DFT results

Crystal	Symmetry	Case	Theory	Remark	Substitution energy [eV]
fcc Ni	-	substitutional zirconium (Zr_Ni), substituted fraction x = 1/27	DFT-PBEsol	-	-0.92
AlGaInP3	Pm, monoclinic	substitutional silicon on the gallium site (Si_Ga) (site 1 of 2), substituted fraction x = 1/4	optPBE-vdW	doubtful	1.44
YbAu2	I4/mmm	Ta substituting for Yb, 1 in 9	DFT-PBEsol	-	1.97
V3Ga2C	P4132	Al substituting for Ga, 1 in 8	DFT-r2SCAN	-	-0.14
Mg2Ge3O8	P63mc, hexagonal	substitutional copper on the magnesium site (Cu_Mg) (4-fold site), substituted fraction x = 1/4	r2SCAN+D3(BJ)-ATM	-	5.34
ZrTaMo2S8	P-6m2	As substituting for S (site 1 of 4), 1 in 32	r2SCAN+D3(BJ)	-	2.69
KO2Cl	Cmcm, orthorhombic	substitutional tellurium on the chlorine site (Te_Cl), substituted fraction x = 1/8	DFT-HSE06	-	-1.47
MoSi2-type Au2Al	I4/mmm	Zn substituting for Al, 1 in 16	AM05	doubtful: it includes the strain energy of another functional's geometry	0.56